{"compound": "Br₆PbZr", "space_group": "P312", "system": "two-dimensional (2D) nanosheet, 2-layer-thick film", "method": "HSE06@PBE", "conduction band minimum below the vacuum level [eV]": 3.52}
{"compound": "BiGaSe₈Ta₂", "space_group": "P2", "system": "two-dimensional (2D) nanosheet, 1L", "method": "GGA-PBE", "conduction band minimum below the vacuum level [eV]": 5.19}
{"compound": "AsGaInP", "space_group": "R3m", "system": "(11-20) surface plane, slab thickness = 6.1 Å", "method": "HSE", "conduction band minimum below the vacuum level [eV]": 4.57}
{"compound": "magnesium diiodide (MgI₂)", "system": "two-dimensional (2D) nanosheet", "method": "AM05", "conduction band minimum below the vacuum level [eV]": 2.65}
{"compound": "GePbSi₄", "space_group": "P3m1", "system": "(11-20) surface plane, slab thickness = 8.1 Å", "method": "GGA-PBE", "conduction band minimum below the vacuum level [eV]": 4.64}
{"compound": "3C-carborundum", "system": "(110) surface plane, slab thickness 10.9 Å, H-passivated", "method": "RPBE+D3", "conduction band minimum below the vacuum level [eV]": 3.17}
{"compound": "Al2NP", "space_group": "P3m1", "system": "(11-20) surface, 8.6 Å film", "method": "GGA-PBE", "conduction band minimum below the vacuum level [eV]": 3.89}
{"compound": "GaN₅Sc₄", "space_group": "C2/m", "system": "(110) surface plane, slab thickness = 11.9 Å", "method": "GGA-PBE", "conduction band minimum below the vacuum level [eV]": 2.77}
{"compound": "CuPt-ordered AsIn₂Sb", "system": "(11-20) surface plane, slab thickness = 11.1 Å", "method": "r²SCAN", "conduction band minimum below the vacuum level [eV]": 4.12}
{"compound": "AlB₃N₂P₂", "space_group": "Cm", "system": "(010) surface plane, slab thickness = 6.1 Å", "method": "PBE+D3", "conduction band minimum below the vacuum level [eV]": 3.95}
{"compound": "In5NP2As2", "space_group": "R3m", "system": "(11-20) surface, 6.2 Å film", "method": "GGA-PBE", "conduction band minimum below the vacuum level [eV]": 4.39}
{"compound": "beta-Ge3N4", "space_group": "P63/m", "system": "(0001) surface, 4.6 Å film", "method": "GGA-PBE", "conduction band minimum below the vacuum level [eV]": 5.45}